Crystal; Space group; Case; Method; Result
tetragonal MoNb2Ru3; P4/mmm, no. 123; -; BEEF-vdW; volume 16 Å³/atom
monoclinic TiZr2S2Se4; C2/m, no. 12; -; r²SCAN+D3(BJ); E_form -1.6 eV per atom
L12 Ni3Ge; Pm-3m, no. 221; +1.6% uniaxial strain parallel to [111]; PBEsol; "density of states within about 0.2 eV of the Fermi energy 0.595 states/eV per atom; average vF 1.443 10⁵ m/s; strain energy 2.627 meV/atom; uniaxial stress (tension positive) 4.720 GPa"
tetragonal BaPtIn5; P4/mmm, no. 123; -; MACE-MPA-0 (machine-learned potential); bulk elastic modulus 49 GPa